First-principles data

According to r²SCAN+rVV10 with HSE06 band edges, the cubic BaO (100)/trigonal Si3N4 (10-10) interface has a VBO (BaO relative to Si3N4) of 1.46 eV and a CBO (BaO relative to Si3N4) of -1.45 eV.
According to r²SCAN+rVV10 with HSE06 band edges, perovskite CaSnO3 (001) with a fcc Au (111) overlayer, fit 2 (remark: this method failed a lab check: a barrier's change between two metals on one substrate) has a φBn of 1.37 eV and a φBp of 2.84 eV.
At the r²SCAN+rVV10 with HSE06 band edges level, monoclinic Ta2O5 (110) with an orthorhombic Mo2C (010) overlayer (remark: this method failed a lab check: a barrier's change between two metals on one substrate) shows a φBn of 0.839 eV and a φBp of 3.85 eV.
According to r²SCAN+rVV10 with HSE06 band edges, Fm-3m CaF2(111) on P4/nmm BiOCl(001) has a VBO (CaF2 relative to BiOCl) of -1.33 eV and a CBO (CaF2 relative to BiOCl) of 4.80 eV.
According to r²SCAN, SnTi6N3 (space group Cmc2_1, no. 36) has a mean atomic volume of 13.0 Å3/atom.
According to r²SCAN+rVV10, monoclinic BaBiO3 (111) with a rhombohedral GeTe (11-20) overlayer has a W_sep of 1.34 J/m2, a shortest interfacial contact distance of 1.74 angstrom and an interface dipole of 0.181 eV.
At the r²SCAN level, In2ZnMgN2S2 (space group Pca2_1, no. 29) shows a mean atomic volume of 17.9 Å3/atom.
At the r²SCAN+rVV10 with HSE06 band edges level, the cubic NaCl (100)/hexagonal CuAlO2 (10-10) interface shows a VBO (NaCl relative to CuAlO2) of -2.04 eV and a CBO (NaCl relative to CuAlO2) of 1.15 eV.
At the r²SCAN level, PdSn4O10 (space group Pmn21) shows an E_form of -1.57 eV per atom.
At the r²SCAN+rVV10 with HSE06 band edges level, P42/mnm TiO2(100) on Pm-3m CsPbBr3(100) shows a VBO (TiO2 relative to CsPbBr3) of -2.73 eV and a CBO (TiO2 relative to CsPbBr3) of -0.381 eV.
According to r²SCAN, Hf3PdO8 (space group Pnc2, no. 30) has a mean atomic volume of 11.8 Å3/atom.
At the r²SCAN+rVV10 with HSE06 band edges level, the orthorhombic Sr2PdO3 (101)/trigonal BaZnO2 (10-10) interface shows a VBO (Sr2PdO3 relative to BaZnO2) of 0.700 eV and a CBO (Sr2PdO3 relative to BaZnO2) of -1.25 eV.